compound  space group  case  theory  remark  result
single Co adatom supported on a WSe2 monolayer sheet  -  -  r²SCAN+rVV10  this method missed its lab check on metal adatoms  energy change on adsorbing an isolated atom on the surface (negative if bound) -1.706 eV
the aqueous reaction H2O + Ti(OH)2(OOH)(NHTi(OH)3) → Ti(OH)3(OOH) + Ti(OH)3(NH2)  -  undissociated molecules at 1 mol/L in pure water, no explicit solvent  ωB97M-V/SMD//B3LYP-D4  checked against only a few measurements  Δ_rG(25 °C) -48.9 kJ mol⁻¹; change in electronic energy on reaction -28.7 kJ mol⁻¹
bare TiN(100)  -  ordered monolayer of the amine C6H7N (R-NH2 → RNH2*, R = phenyl), 4.48 molecules per nm², 2 per cell  r²SCAN+rVV10 on rev-vdW-DF2 geometries  not checked against measurements  average reaction energy per adsorbate (uncoated surface and gas as reference, negative = favourable) -1.16 eV; work function of the bare surface 2.79 eV
parkerite-type Rh3Bi2S2  -  r2SCAN-optimized geometry, lattice parameters a > b > c  r²SCAN+SOC + Boltzmann transport with a constant mean free path  the same calculation in r2SCAN missed its lab check; a component's sign depends on the scattering that is assumed; so anisotropic that a polycrystal's value can lie far from the mean  ordinary R_H at 295 K (low-field limit, directional average, negative if electron-like) 3.10 ×10⁻¹⁰ m³/C
the gas-phase ion-pair formation e⁻ + GaH2(PH3) → GaH2⁻ + PH3⁺ + e⁻  -  -  r²SCAN-D4//ωB97X-D3(BJ)  not checked against measurements  thermochemical threshold E_th(0 K) 9.17 eV
orthorhombic RhSi (rhodium monosilicide)  Pnma, orthorhombic  missing Rh atom  RPBE + defect scattering theory  not checked against measurements; only the initial slope, as a whole at.% may add far less  Tr(Δρ_0)/(3c) (c → 0) 93.1 μΩ cm per at.%
wurtzite zinc(II) oxide  P6_3mc, hexagonal  substitutional In on the Zn site, minimum-energy configuration at every charge state  DD-r²SCAN  not checked against measurements  lowest eigenvalue of the elastic dipole tensor in charge state +1, with the Fermi level at the VBM (positive for lattice expansion) 6.9 eV; intermediate principal value of the force dipole tensor (elastic dipole, positive for dilation of the crystal) in the +1 charge state, E_F at the valence band top 9.1 eV; largest eigenvalue of the defect force-dipole tensor at charge +1, with the Fermi level at the valence band edge (positive when the defect expands the lattice) 9.1 eV
a-In-Ga-O (cation ratio In:Ga = 1:5)  -  O atom (bonded to 1 In and 2 Ga; 3.80 Å from the defect) at an O vacancy holding one H (charge -1; as H on metal; the missing O was bonded to 3 Ga; nearest metals Ga at 2.1 Å, Ga at 2.2 Å, Ga at 2.3 Å, Ga at 3.1 Å and Ga at 3.7 Å)  HSE06 on r²SCAN geometries  such values missed their lab check; a learned potential made the glass; metals trap two of the electrons, and in HSE06 such forms are almost never as stable as charge +1; includes a lasting rearrangement of the glass  electric quadrupole coupling constant C_Q of the O-17 nucleus 3.84 MHz
one NH3 molecule on free-standing graphene with a six-atom hole (one ring) whose 6 rim atoms are replaced by N  -  at the transition state for passing through  r²SCAN+rVV10  -  center-of-mass distance from the midplane of the sheet 0.03 Å; centre-of-mass distance from the centre of the defect measured parallel to the sheet 0.00 Å; acute angle between the line from the molecule's N to the mean of its H and the sheet's normal 0 degrees; net charge of the molecule from Bader analysis 0.18 e; minimum distance between H of the molecule and N of the sheet 1.86 Å; longest N-H bond length in the molecule 1.003 Å
methylated amorphous SiO2 (a model of SiOCH), with 2.8 Si-CH3 and 1.4 OH per nm²  -  reaction Hhfac → hfac* + H* (by O-H scission, opening one of the surface's Si-O bonds; Hhfac = hexafluoroacetylacetone (enol)), 1.45 nm² cell, gas at 10 Pa  transition-state theory on ωB97M-V//r²SCAN+rVV10  r2SCAN+rVV10 missed its lab check on sticking probabilities; one patch of a glass that a learned potential made; the slab may have a lower form; with estimated vibrations  log10 of the forward rate constant from the adsorbed state (s⁻¹) at 250 °C -4.3
gaseous ZnMe(SiH3)  -  name: methyl(silyl)zinc  ωB97X-D3(BJ)  -  ZPE correction 1.628 eV
gaseous SnF2(OH)⁻  -  singlet, anion of: difluoro(hydroxo)tin  ωB97X-D3(BJ)  -  ZPE correction 0.428 eV; harmonic frequency of the softest vibrational mode 111 cm^-1; highest harmonic frequency ω_max 3871 cm^-1